r2SCAN+rVV10 gives neutral antisite iridium on the tellurium sublattice (Ir_Te) in IrAsTe (space group P2_13) (48-atom supercell) a net spin magnetisation per cell of 1 μ_B and a maximum local spin moment of 0.445 μ_B.

HSE predicts that S substituting for N (site 2 of 2) in ScTi5N6 (space group C2/m) (1 in 24) (remark: doubtful: it includes the strain energy of another functional's geometry) has a ΔE_sub of 2.73 eV.